Simulation summary

Within PBEsol, Ag2Al2S3Te (space group C2) is found to have a bulk modulus B of 65 GPa. Ag4Tl4S6TeSe (space group P1) was studied in HSE06, where its calculated band gap equals 0.32 eV. purple plague (AuAl2) (space group Fm-3m) was studied in HSE12s+SOC, where its electronic DOS in a window of about ±0.4 eV centered on the Fermi energy equals 0.236 states/eV per atom. Within HSE06, Ta-site Ru in tantalum vanadium oxide Ta2VO6 (space group P42/mnm) (1 in every 8 substituted) (remark: not the ground state) is found to have a calculated widest gap in the density of states around EF of 1.081 eV, a calculated gap between the highest occupied and lowest unoccupied levels of 1.081 eV, a total spin moment per cell of 9 μ_B and a largest atomic spin magnetic moment of 2.237 μ_B. Within MACE-MPA-0 (machine-learned potential), the (010) surface plane of strontium zirconium oxide Sr2ZrO4 (space group Pbam) (film thickness 10.2 Å) is found to have a surface energy per unit area of 1.06 J m-2. Within r²SCAN, the (101) surface of FeIn2Se4 (space group I-42m) (5.1 Å film) is found to have an ionization potential (IP) of 5.23 eV. Within r2SCAN+rVV10, the lithium lanthanum iron oxide LiLa2FeO6 (space group R-3) (remark: not the ground state) is found to have a largest atomic spin magnetic moment of 2.448 μ_B. Within r²SCAN, a neutral native Sr interstitial in SrPbTeO6 (space group P312) (27-atom supercell, elemental reference states) is found to have an E_form of -3.57 eV. Within PBEsol+DMFT, the (110) surface of Tl2RuCl2Br4 (space group C2/m) (22.6 Å film) is found to have a maximum long-time d-shell magnetic moment in the paramagnetic phase of 1.724 μ_B and a largest instantaneous d-shell magnetic moment of 2.123 μ_B. Within r²SCAN, Ru-site Mn in 6H-perovskite NaBa3Ru2O9 (1 in every 4 substituted) (remark: not the ground state) is found to have a total spin moment per cell of 9 μ_B and a largest atomic spin magnetic moment of 2.047 μ_B. Within PBEsol, the zirconium germanide Zr2Ge (space group I4/mcm) is found to have a bulk modulus B of 131 GPa. the (010) orthorhombic BeSiN2 surface (film thickness 14.4 Å) was studied in HSE12s, where its calculated band gap equals 4.95 eV. Within HSE06, a neutral Pd monovacancy (6-fold site) in strontium palladium silicide Sr3Pd7Si2 (space group C2/m) (36-atom supercell, elemental reference states) (remark: doubtful: it includes the strain energy of another functional's geometry) is found to have an E_form of 2.10 eV. A slab cut parallel to the (10-10) plane of intermetallic Zr2CoGa3 (~9 Å thick, indexed on the ordered crystal's axes, outermost Ga replaced by Al) was studied in r²SCAN, where its electron work function equals 3.69 eV. Within PET-OMAD-S (machine-learned potential), LaY5SbAs5 (space group P1) is found to have a polycrystalline shear modulus in the Voigt-Reuss-Hill approximation of 38.03 GPa, a modulus of elasticity (Hill average) of 97.18 GPa, a maximum zone-centre vibrational frequency of the computational cell of 192.8 cm⁻¹, a mixing enthalpy with respect to C2/m LaY5Sb6 and C2/m LaY5As6 of 12.51 meV per atom, a ν_VRH of 0.278 and a polycrystalline P-wave velocity of 4.583 km/s. A neutral O interstitial in Pt3Ni5GeSi3 (space group Pm) (24-atom supercell, elemental reference states) was studied in PBEsol, where its E_form equals 0.85 eV. YGaSc4Al4N10 (space group C2) was studied in PBE0 (remark: doubtful: it includes the strain energy of another functional's geometry), where its mixing enthalpy with respect to C2/m YSc2Al2N5 and C2/m GaSc2Al2N5 equals -0.632 meV per atom. The (100) surface plane of cadmium zinc telluride CdZn2Te3 (space group Cmc21) (film thickness 19.7 Å) was studied in LDA, where its E_vac − E_CBM equals 4.19 eV. Neutral Pt on the Zr site (15-fold site) in intermetallic Zr5Rh2Pt (space group Fmmm) (32-atom simulation cell) was studied in r²SCAN, where its electronic DOS in a window of about ±0.4 eV centered on the Fermi energy equals 0.930 states/eV per atom. Within r²SCAN, the (110) intermetallic Fe6CoPt2Ni surface (space group P4mm) (film thickness 5.8 Å) is found to have a magnetization M of 2.15 μ_B/atom. Within r²SCAN, Zr-site Sc in intermetallic ZrNbAl4 (space group F-43m) (1 in every 4 substituted) is found to have a lattice parameter a of 7.367 Å, a mean dopant–neighbour distance over the 16 closest atoms of 3.098 Å and a volume change per atom of 0.143 %. A neutral S vacancy (site 2 of 2) in Y6BiAs2S3 (space group P-1) (36-atom cell) was studied in HISS, where its electronic DOS in a window of about ±0.4 eV centered on the Fermi energy equals 0.296 states/eV per atom. A slab cut parallel to the (010) plane of intermetallic LaNi2Zn5 (~7 Å thick, indexed on the ordered crystal's axes, outermost Zn replaced by Hg) was studied in HSE06, where its electron work function equals 3.83 eV. The (110) surface plane of rubidium cobalt nickel sulfide Rb2Co2NiS4 (space group Fmmm) (film thickness 9.8 Å) was studied in PBEsol, where its largest atomic spin magnetic moment equals 1.450 μ_B. intermetallic Cr5Mn (space group C2/m) was studied in HSE06, where its electronic DOS in a window of about ±0.2 eV centered on the Fermi energy equals 0.544 states/eV per atom. ReGe5N6O3 (space group P1) (two dopants in close proximity) was studied in r²SCAN, where its energy of the pair relative to the two isolated defects equals -1.166 eV. Within r2SCAN+rVV10, intermetallic V4NiPd2 (space group Cmmm) is found to have a mean atomic volume of 13.4 A^3/atom. Si-site P in HfSiC2 (space group P-4m2) (1 in every 8 substituted) was studied in vdW-DF3-opt1, where its substitutional energy equals 1.03 eV. Within PBEsol, CdZnSSe (space group Pm) is found to have a mean atomic volume of 23.5 A^3/atom. Te-site Sb (site 1 of 2) in Ag2In2SeTe3 (space group C2) (1 in every 12 substituted) was studied in r²SCAN, where its lattice parameter a equals 14.01 Å, its b-axis length equals 6.441 Å, its unit-cell parameter c equals 6.382 Å, its mean dopant–neighbour distance over the 4 closest atoms equals 2.762 Å and its volume change per atom equals -0.300 %. Within r²SCAN, a neutral W-on-Mo antisite in WMoCrC3 (space group P3m1) (24-atom cell) (remark: doubtful: the average over energy may be far from the value at the Fermi level itself, and can even change the other way) is found to have an electronic DOS in a window of about ±0.4 eV centered on the Fermi energy of 0.232 states/eV per atom. La4H11F (space group Cm) was studied in PET-MAD-S 1.6 (machine-learned potential), where its ΔEf equals -0.98 eV per atom.